Calculated properties

Q: What does r2SCAN give for a neutral interstitial carbon atom in RuPt$_{4}$NiGe$_{4}$ (#38) (30-atom cell, from the pure elements)?
A: The energy of formation is 1.69 eV.

Task: estimate the PBEsol result for Sc$_{5}$Co$_{4}$Ga (110) (#123) (4.4 Å film).
Answer: work function φ 3.55 eV

Q: What does BEEF-vdW give for a neutral sulfur vacancy defect in Nb$_{4}$B$_{2}$SnS (#187) (32-atom cell, from the pure elements) (remark: doubtful: it includes the strain energy of another functional's geometry)?
A: The energy of formation is 3.57 eV.

Q: What does PET-MAD-S 1.6 (machine-learned potential) give for Sc$_{5}$Bi$_{4}$Te (#87)?
A: The formation energy per atom is -0.98 eV per atom.

Task: estimate the optB86b-vdW result for a bismuth substitutional on sulfur (next to 3 Mo) in WMoS$_{4}$ (#187) (1 in 16).
Answer: total magnetic moment per cell 0.939 μ_B and maximum site-projected spin moment 0.158 μ_B

Q: What does HSE06 give for a neutral interstitial hydrogen atom in HfGe$_{5}$N$_{8}$ (#166) (28-atom cell)?
A: The theoretical widest band gap in the vicinity of the Fermi level is 2.107 eV and the theoretical occupied-unoccupied gap is 0.000 eV.

Q: What does SevenNet-l3i5 (machine-learned potential) give for a neutral O interstitial in BaSrSe2O6 (R-3) (30-atom cell, from the pure elements)?
A: The energy of formation is -0.66 eV.

Q: What does r2SCAN give for Nb$_{4}$InAlC$_{2}$ (#38)?
A: The electronic DOS in a window of about ±0.4 eV centered on the Fermi energy is 0.395 states/eV per atom.

Q: What does PBEsol give for Fe substituting for Al (site 2 of 7) in MoAl4 (Cm) (1 in 24)?
A: The substitution energy is 1.52 eV.

Q: What does r²SCAN+SOC give for a sulfur substitutional on phosphorus in BaIrP (#198) (1 in 8) (remark: doubtful: it includes the strain energy of another functional's geometry)?
A: The substitution energy is 0.04 eV.

Q: What does HSE06 give for the Sn(P) defect in LiHAlPO5 (P-1, #2) (1 in every 4 substituted)?
A: The theoretical widest band gap in the vicinity of the Fermi level is 3.639 eV, the theoretical occupied-unoccupied gap is 2.508 eV, the total magnetic moment per cell is 1 μ_B and the maximum site-projected spin moment is 0.797 μ_B.

Q: What does HSE06 give for TlTaSe$_{3}$ (010) (#62) (3.6 Å film)?
A: The theoretical E$_{g}$ (direct) is 1.747 eV.

Task: estimate the r2SCAN result for Mg$_{2}$ZnAl$_{3}$Sb$_{3}$Te$_{3}$ (#8).
Answer: alloy formation enthalpy from the R3m parent compounds ZnAlSbTe and MgAlSbTe 2.452 meV per atom

Task: estimate the r²SCAN+SOC result for a gallium substitutional on tin in NiAs-type SnCu (#194) (1 in 16).
Answer: electronic DOS in a window of about ±0.4 eV centered on the Fermi energy 0.278 states/eV per atom

Q: What does PBEsol+DMFT give for an iridium substitutional on cobalt (4-fold site) in MgCo$_{6}$AsP$_{3}$ (#187) (1 in 18)?
A: The maximum long-time d-shell magnetic moment in the paramagnetic phase is 0.209 μ_B and the max. instantaneous d moment is 1.386 μ_B.

Task: estimate the WC result for Mg$_{2}$CdHgTe$_{2}$Se$_{2}$ (#1).
Answer: theoretical E$_{g}$ 1.05 eV